Computed values

orthorhombic ReTiMo$_2$Te$_8$ [Pmm2] / HSE06 (remark: doubtful: the cells may be in different spin or electronic states, so their differences needn't come from the stated change) / density of states within about 0.4 eV of the Fermi energy 0.256 states/eV per atom / spin polarization near the Fermi level 10.54 % / max. atomic spin moment m$_s$ 0.642 μB
monoclinic SnGe$_4$Se$_6$ [C2/m] / PBEsol / E$_{form}$ -0.3 eV/atom
cubic BaSrLuBiO$_6$ [F$\bar{4}$3m] / r2SCAN+D3(BJ) (remark: doubtful: the cell and its end members may not have kept one structure) / excess enthalpy over a mechanical mixture of Fm$\bar{3}$m Ba$_2$LuBiO$_6$ and Fm$\bar{3}$m Sr$_2$LuBiO$_6$ 2.765 meV atom⁻¹
monoclinic BaZrAsPO$_8$ [Cm], -1.6% biaxial strain parallel to (001) / DSH / computed E$_g$^dir 8.328 eV
rhombohedral CrGeSTe [R$\bar{3}$m] / PBEsol / E$_{form}$ -0.1 eV/atom
TaSnSe2 [P-6m2] / HSE06 / computed band gap E$_g$ 0.0 eV
tetragonal KCs$_2$F$_3$ [I4/mmm] / PBEsol / electron effective mass 0.64 m_0
monoclinic WOBr$_3$ [C2/m], uniaxial strain ε = -2% along [100] / HSE06 / computed band gap E$_g$ 0.0 eV
monoclinic Tl$_7$Sn$_3$ [C2/m] / r²SCAN (remark: without LO-TO splitting) / top zone-centre optical mode 94 cm⁻¹
TaWTi2Si4 [Pmm2] / HSE06 / density of states within about 0.2 eV of the Fermi energy 0.328 states/eV per atom
rhombohedral RbAuH$_2$ [R$\bar{3}$m] / PET-MAD-S 1.6 (machine-learned potential) (remark: doubtful: it relaxed to a cell whose proportions differ from the given one's by over 8%) / lowest q = 0 optical phonon frequency ν$_{opt}$ (minus sign if imaginary) 60.38 cm⁻¹
ZrSnS4 [P3m1], 1 + 1 superlattice / r2SCAN+D3(BJ) / cell volume per atom 23 Å3/atom
orthorhombic Al$_4$CO$_4$ [Cmc2$_1$], uniaxial strain ε = +1.5% along [001] / HSE06+BSE / refractive index at λ = 589 nm from the Bethe–Salpeter equation 1.910 [measured: unstrained Al4CO4 (orthorhombic): refractive index 1.985 (at 589 nm, least principal value)]
MnAu5 [P-62m], at 9 GPa / MS2 / net magnetic moment μ 0.7 Bohr magnetons per atom
orthorhombic Ti$_3$Ru [Immm], using the Zr$_3$Ru cell parameters / HSE06 (remark: without LO-TO splitting) / top zone-centre optical mode 181 cm⁻¹
tetragonal AgAuSn$_2$ [P4/mmm], using the AgInSn$_2$ cell parameters / WC / lowest q = 0 optical phonon frequency ν$_{opt}$ (minus sign if imaginary) 14.89 cm⁻¹